DFT results

## Co4GaGe3 in Pmc21, at 4.5 GPa
DFT-PBE results
maximum first-shell Ga–neighbour separation r_max: 2.931 angstrom
ΔV/V0: -2.876 %

## Ga3AlP3As in No. 8, ε_[010] = +3%, uniaxial
DFT-PBEsol results
maximum first-shell Ga–neighbour separation r_max: 2.445 angstrom
mean strain normal to the load axis: -0.726 %

## In2Ga3As5 in No. 5, ε_[100] = -2.4%, uniaxial
DFT-PBEsol results
maximum first-shell Ga–neighbour separation r_max: 2.465 angstrom
mean strain normal to the load axis: 0.770 %

## GaAl3As4 in No. 38
DFT-PBEsol results
maximum first-shell Ga–neighbour separation r_max: 2.458 angstrom

## ScGaAl2N4 in No. 8, (010) plane strained biaxially by +1.6%
DFT-PBE results
maximum first-shell Ga–neighbour separation r_max: 2.063 angstrom
ε⊥ (normal to the (010) plane): -1.015 %

## InGa3N4 in No. 8, (100) plane strained biaxially by +1.5%
DFT-PBEsol results
maximum first-shell Ga–neighbour separation r_max: 2.038 angstrom
ε⊥ (normal to the (100) plane): -0.853 %

## InGa3O6 in No. 8, (010) plane strained biaxially by -1%
DFT-PBE results
maximum first-shell Ga–neighbour separation r_max: 2.142 angstrom
ε⊥ (normal to the (010) plane): 0.632 %

## Ga3NPAs in No. 8, (001) plane strained biaxially by -1%
DFT-PBEsol results
maximum first-shell Ga–neighbour separation r_max: 2.417 angstrom
ε⊥ (normal to the (001) plane): 0.833 %

## In2GaAlN4 in No. 8, ε_[100] = +1%, uniaxial
DFT-PBE results
maximum first-shell Ga–neighbour separation r_max: 2.034 angstrom
mean strain normal to the load axis: -0.266 %

## Ga6AlN7 in C2/m, +1% biaxial strain in the (100) plane
DFT-PBE results
maximum first-shell Ga–neighbour separation r_max: 2.191 angstrom
ε⊥ (normal to the (100) plane): -0.831 %

## Ga3P2N in No. 36
DFT-PBEsol results
maximum first-shell Ga–neighbour separation r_max: 1.999 angstrom

## Ga3PAsSb in No. 44
DFT-PBEsol results
maximum first-shell Ga–neighbour separation r_max: 2.590 angstrom

## GaAlO3 in Cm, -0.75% biaxial strain in the (100) plane
DFT-PBEsol results
maximum first-shell Ga–neighbour separation r_max: 2.048 angstrom
ε⊥ (normal to the (100) plane): 0.912 %

## Ga3Al3NAs5 in Pmm2, -0.8% biaxial strain in the (001) plane
DFT-PBE results
maximum first-shell Ga–neighbour separation r_max: 2.452 angstrom
ε⊥ (normal to the (001) plane): 0.744 %

## ScInGaN3 in No. 44, (001) plane strained biaxially by -1.2%
DFT-PBEsol results
maximum first-shell Ga–neighbour separation r_max: 1.983 angstrom
ε⊥ (normal to the (001) plane): 1.546 %

## Ga in Cmce, +2.4% biaxial strain in the (100) plane
DFT-PBE results
maximum first-shell Ga–neighbour separation r_max: 2.800 angstrom
ε⊥ (normal to the (100) plane): -2.629 %

## TiMnGa2 in No. 65, (001) plane strained biaxially by +1.5%
DFT-PBEsol results
maximum first-shell Ga–neighbour separation r_max: 2.795 angstrom
ε⊥ (normal to the (001) plane): -1.417 %

## GaAlSb2 in Cm, -1.5% uniaxial strain along [010]
DFT-r2SCAN results
maximum first-shell Ga–neighbour separation r_max: 2.661 angstrom
mean strain normal to the load axis: 0.350 %

## Ga3Al3N5As in No. 8, (001) plane strained biaxially by +1%
DFT-PBE results
maximum first-shell Ga–neighbour separation r_max: 2.067 angstrom
ε⊥ (normal to the (001) plane): -0.776 %

## Ga5P2AsSb2 in Cm, -3% uniaxial strain along [001]
DFT-PBEsol results
maximum first-shell Ga–neighbour separation r_max: 2.631 angstrom
mean strain normal to the load axis: 0.633 %

## InGa2Al3N6 in No. 8, (010) plane strained biaxially by +2.4%
DFT-PBE results
maximum first-shell Ga–neighbour separation r_max: 2.087 angstrom
ε⊥ (normal to the (010) plane): -1.296 %

## InGaAl2N4 in No. 8, ε_[010] = -1.2%, uniaxial
DFT-PBEsol results
maximum first-shell Ga–neighbour separation r_max: 1.991 angstrom
mean strain normal to the load axis: 0.310 %

## Sc2GaAl in No. 65, (100) plane strained biaxially by +1.6%
DFT-PBE results
maximum first-shell Ga–neighbour separation r_max: 3.195 angstrom
ε⊥ (normal to the (100) plane): -1.359 %

## In2Ga2SeTe3 in Fmm2, -2.25% biaxial strain in the (001) plane
DFT (LDA) results
maximum first-shell Ga–neighbour separation r_max: 2.635 angstrom
ε⊥ (normal to the (001) plane): 1.717 %

## Ga3As2Sb in No. 8, ε_[001] = -0.8%, uniaxial
DFT-PBE results
maximum first-shell Ga–neighbour separation r_max: 2.654 angstrom
mean strain normal to the load axis: 0.187 %

## GaB7N8 in Imm2, at 1 GPa
r2SCAN+D3(BJ) results
maximum first-shell Ga–neighbour separation r_max: 1.654 angstrom
ΔV/V0: -2.644 %

## In3Ga5Sb8 in No. 6, ε_[001] = +1%, uniaxial
DFT-PBE results
maximum first-shell Ga–neighbour separation r_max: 2.763 angstrom
mean strain normal to the load axis: -0.207 %

## YGa2N3 in No. 8, at 5 GPa
DFT-PBEsol results
maximum first-shell Ga–neighbour separation r_max: 2.056 angstrom
ΔV/V0: -3.347 %

## InGaTe2 in I222, -1% uniaxial strain along [100]
DFT-PBE results
maximum first-shell Ga–neighbour separation r_max: 3.631 angstrom
mean strain normal to the load axis: 0.270 %

## Mg4CuGaO6 in No. 10, at 2 GPa
DFT-PBEsol results
maximum first-shell Ga–neighbour separation r_max: 1.898 angstrom
ΔV/V0: -1.406 %

## InGaAsSb in No. 25, at 1.5 GPa
DFT-PBE results
maximum first-shell Ga–neighbour separation r_max: 2.649 angstrom
ΔV/V0: -2.917 %

## monoclinic Ga2O3, (100) plane strained biaxially by +2%
DFT-PBEsol results
maximum first-shell Ga–neighbour separation r_max: 2.116 angstrom
ε⊥ (normal to the (100) plane): -2.450 %